| compound | symmetry | system | functional | result |
|---|---|---|---|---|
| tetragonal PtCuAl4 intermetallic | P4/mmm, no. 123 | at 6 GPa | PBE | density of states within about 0.2 eV of the Fermi energy 0.340 states/eV per atom |
| WZrGe2 | P4/mmm | at 5 GPa | SCAN | density of states within about 0.2 eV of the Fermi energy 0.603 states/eV per atom; average band velocity magnitude at E_F 4.515 10⁵ m/s |